Calculated properties

According to r2SCAN-D4//ωB97X-D3(BJ), the gas-phase dissociation SiH2(nPr) → SiH2 + nPr (remark: not checked against measurements) has a bond cleavage energy at 0 K of 2.74 eV.
At the CCSD(T)//ωB97X-D3(BJ) level, the gas-phase dissociation BF3(OH2) → BF2(OH2) + F (remark: not checked against measurements) shows a bond cleavage energy at 0 K of 7.43 eV.
At the ωB97M-V//ωB97X-D3(BJ) level, Pd–O2CH bond cleavage in gas-phase Pd(O2CH) (remark: not checked against measurements) shows a bond cleavage energy at 0 K of 2.89 eV.
At the PBE0-D3(BJ)//ωB97X-D3(BJ) level, the gas-phase dissociation GaH(OiPr) → Ga(OiPr) + H (remark: not checked against measurements) shows a bond cleavage energy at 0 K of 1.04 eV.
At the ωB97M-V//ωB97X-D3(BJ) level, cleavage of the Mg(SH)–Cl bond in gas-phase MgCl(SH) (remark: not checked against measurements) shows a bond cleavage energy at 0 K of 4.83 eV.
According to PBE0-D3(BJ)//ωB97X-D3(BJ), the gas-phase dissociation Co(OMe)2 → Co(OMe) + OCH3 (remark: not checked against measurements; a ground state's spin is unsure) has a bond cleavage energy at 0 K of 3.75 eV.
At the r2SCAN-D4//ωB97X-D3(BJ) level, the gas-phase dissociation SeOBr → SeO + Br (remark: not checked against measurements) shows a bond cleavage energy at 0 K of 1.96 eV.
According to PBE0-D3(BJ)//ωB97X-D3(BJ), the dissociation of gaseous YH2(OH) into YH2 and OH (remark: not checked against measurements) has a bond cleavage energy at 0 K of 5.43 eV.
At the PBE0-D3(BJ)//ωB97X-D3(BJ) level, the dissociation of gaseous La(CF3)2 into La(CF3) and CF3 (remark: not checked against measurements; the neutral has a lower form) shows a bond cleavage energy at 0 K of 3.14 eV.
According to PBE0-D3(BJ)//ωB97X-D3(BJ), cleavage of the OsCl2–O bond in gas-phase OsOCl2 (remark: not checked against measurements) has a bond cleavage energy at 0 K of 5.62 eV.
According to CCSD(T)//ωB97X-D3(BJ), cleavage of the BI2–F bond in gas-phase BFI2 (remark: not checked against measurements) has a bond cleavage energy at 0 K of 6.85 eV.
At the CCSD(T)//ωB97X-D3(BJ) level, cleavage of the SiBrI–F bond in gas-phase SiFBrI (remark: not checked against measurements) shows a bond cleavage energy at 0 K of 4.66 eV.
At the B2GP-PLYP-D3(BJ)//ωB97X-D3(BJ) level, the dissociation of gaseous Co(SiH3)(CO)3 into Co(CO)3 and SiH3 (remark: not checked against measurements; the double hybrid and the other functionals disagree; spin-contaminated) shows a bond cleavage energy at 0 K of 4.14 eV.
According to CCSD(T)//ωB97X-D3(BJ), cleavage of the TaOF2–F bond in gas-phase TaOF3 (remark: not checked against measurements) has a bond cleavage energy at 0 K of 6.52 eV.
According to PBE0-D3(BJ)//ωB97X-D3(BJ), the gas-phase dissociation NEt3 → CH3CH2N(CH2)CH2CH3 + CH3 (parent molecule: triethylamine) (remark: not checked against measurements) has a bond cleavage energy at 0 K of 3.24 eV.
At the CCSD(T)//ωB97X-D3(BJ) level, the dissociation of gaseous Mg(SiH3)2 into Mg(SiH3) and SiH3 (remark: not checked against measurements) shows a bond cleavage energy at 0 K of 2.54 eV.
According to ωB97M-V//ωB97X-D3(BJ), cleavage of the TaS–S bond in gas-phase TaS2 (remark: not checked against measurements; a ground state's spin is unsure) has a bond cleavage energy at 0 K of 5.06 eV.
According to ωB97M-V//ωB97X-D3(BJ), the gas-phase dissociation Ni(CO)(CNMe) → Ni(CO) + CNMe (CNMe: methyl isocyanide) (remark: not checked against measurements) has a bond cleavage energy at 0 K of 1.90 eV.
At the B2GP-PLYP-D3(BJ)//ωB97X-D3(BJ) level, the gas-phase dissociation AlCl(NMe2)2 → AlCl(NMe2) + NMe2 (remark: not checked against measurements) shows a bond cleavage energy at 0 K of 3.89 eV.
At the CCSD(T)//ωB97X-D3(BJ) level, the gas-phase dissociation ZnH(NEt2) → Zn(NEt2) + H (remark: not checked against measurements) shows a bond cleavage energy at 0 K of 3.54 eV.
At the ωB97M-V//ωB97X-D3(BJ) level, cleavage of the VH–H bond in gas-phase VH2 (remark: not checked against measurements) shows a bond cleavage energy at 0 K of 2.55 eV.
At the B2GP-PLYP-D3(BJ)//ωB97X-D3(BJ) level, cleavage of the OsF4–F bond in gas-phase OsF5 (remark: not checked against measurements; a ground state's spin is unsure) shows a bond cleavage energy at 0 K of 3.14 eV.
At the PBE0-D3(BJ)//ωB97X-D3(BJ) level, the gas-phase dissociation 4-MeC6H4NH2 → C7H8N (SMILES Cc1ccc([NH])cc1) + H (parent molecule: 4-methylaniline) (remark: not checked against measurements) shows a bond cleavage energy at 0 K of 3.71 eV.
At the PBE0-D3(BJ)//ωB97X-D3(BJ) level, the gas-phase dissociation RuMeF → RuMe + F (remark: not checked against measurements) shows a bond cleavage energy at 0 K of 4.49 eV.